Computed values

[HSE06 hybrid DFT] (110) CuPd₂Ta surface (P4/mmm, tetragonal), 4.0 Å thin film (remark: doubtful: it includes the strain energy of another functional's geometry): surface formation energy = 1.94 J m⁻²
[DFT (PBEsol)] Sn₂Pd₆Sc (P6̄2m, hexagonal), Oᵢ× defect, 27-atom cell, chemical potentials of the pure elements: formation energy = -1.28 eV
[r2SCAN meta-GGA] Si₇C₃ (Cm, monoclinic), Sb_Si defect (site 4 of 7), 1/21 substitution: lattice constant a = 11.25 Å, b = 3.426 Å, unit cell dimension c = 8.547 Å, average nearest-neighbor distance at the 2-coordinate dopant site = 2.359 Å, relative change in volume per atom = 3.240 %
[r2SCAN+rVV10] (010) Ni₂ZrMg surface (Amm2, orthorhombic), 5.0 Å thin film: workfunction = 3.95 eV
[r2SCAN+SOC] CuPd₈La₃ (Cm, monoclinic): density of states within about 0.4 eV of the Fermi energy = 0.405 states/eV per atom
[HSE06 hybrid DFT] ScHfAu4 (P4/mmm), (110) surface, 9.9 Å film: calculated Eg = 0.00 eV
[HSE06 hybrid DFT] RuWO5 (Amm2), N substituting for O (next to 1 Ru and 2 W), under -0.75% of biaxial strain in the (100) plane (on the ordered crystal's own axes), 20% N: density of states within about 0.4 eV of the Fermi energy = 0.139 states/eV per atom
[DFT (PBEsol)] (100) BiNi₂LaSb surface (P4/nmm, tetragonal), 6.8 Å thin film: density of states within about 0.2 eV of the Fermi energy = 0.768 states/eV per atom
[PBEsol+DMFT] AuNi₄Y₂As₃ (P4̄m2, tetragonal), Y_Ni× defect (site 1 of 3), 30 atoms/cell: highest long-lived on-site d-electron moment in the paramagnetic (PM) phase = 0.057 μB, highest instantaneous on-site magnetic moment of the d electrons = 0.984 μB
[M08-SO] magnesium orthosilicate (P3̄m1, trigonal), Pd_Si defect, 1/6 substitution: calculated electronic gap between occupied and empty levels = 6.382 eV
[r2SCAN meta-GGA] Al₂GaP₂Sb (Imm2, orthorhombic), Va_Al× defect (next to 4 P), 30 atoms/cell: calculated width of the largest electronic gap close to EF = 0.995 eV, calculated electronic gap between occupied and empty levels = 0.000 eV
[HSE06 hybrid DFT] PtGaGe (F-43m), Cu substituting for Pt, 1 in 8: substitution energy E_sub = 1.76 eV
[r2SCAN+rVV10] CuAl2-type In₂Ag, Ru_In defect, 1/16 substitution: density of states within about 0.4 eV of the Fermi energy = 0.410 states/eV per atom
[MACE-MPA-0 (machine-learned potential)] AuAgYMg (I4/mmm, tetragonal): volume = 21.0 Å³/atom
[BEEF-vdW] CuIr₃La₂P₄ (C222, orthorhombic), Mn_Ir defect (4-fold site), 1/9 substitution: density of states within about 0.4 eV of the Fermi energy = 0.403 states/eV per atom, spin polarization near EF = -7.11 %, M_tot per cell = 3.83 μB, largest single-site spin moment (m_max) = 3.419 μB
[r2SCAN meta-GGA] Mo₄BiY₃N₁₂ (C2, monoclinic): lowest photon energy hν with α ≥ 10 μm⁻¹ = 2.083 eV, optical reflectance for 589 nm light = 34.71 %, refractive index at 589 nm = 3.792, k at 589 nm = 0.520, refractive index at 193 nm = 2.174, k at 193 nm = 1.808